DFT results

* W3Ag (Pm-3m): GGA-PBEsol volume 15.6 Å^3/atom
* ordered Hf0.25Ti0.75Si2 (C222): GGA-PBEsol longest center-to-vertex distance in the Hf coordination polyhedron 2.835 Å
* NaAgAl2S4 (C2/m), at 1 GPa: GGA-PBEsol volume 17.1 Å^3/atom
* FeCoPtNi (Pmmm), -0.5% uniaxial strain along [010]: GGA-PBEsol longest center-to-vertex distance in the Pt coordination polyhedron 2.575 Å, mean ε_trans 0.191 %
* AgSn (Pm-3m): PET-OMAD-S (machine-learned potential) structural energy difference relative to the P3m1 form -12.43 meV/atom
* MnCoPtNi (Pmmm), -0.75% biaxial strain parallel to (100): GGA-PBEsol avg. Fermi velocity vF 2.582 10⁵ m/s, maximum local spin moment 2.761 μB, ΔE vs. the undeformed cell 1.519 meV/atom, mean in-plane stress σ∥ (positive = tensile) -2.734 GPa
* NbAsP (Cm), uniaxial [010] strain of -1.5%: GGA-PBEsol cell length a 9.116 Å, b lattice parameter 3.257 Å, c-axis lattice parameter 13.45 Å, mass density 6.663 g/cm3, average nearest-neighbor distance ⟨dNN⟩ 2.511 Å, minimum first-shell distance around As 2.409 Å
* MgZr2O5 (Cmcm), +0.75% biaxial strain in the (001) plane: GGA-PBE calculated Eg 4.36 eV
* Ga2AlAs3 (I-4m2): GFN1-xTB (tight binding) volume 23.2 Å^3/atom
* VRu (Pm-3m), at the lattice parameters of VFe: GGA-PBE average nearest-neighbor distance ⟨dNN⟩ 2.493 Å, mean bond length between the Ru site and its 8 nearest neighbours 2.493 Å
* MoRuN (I-4m2), under an applied pressure of 8 GPa: GGA-PBE volume 11.6 Å^3/atom
* In2NAs (R3m), -1% biaxial strain parallel to (0001): GGA-PBE calculated Eg 0.00 eV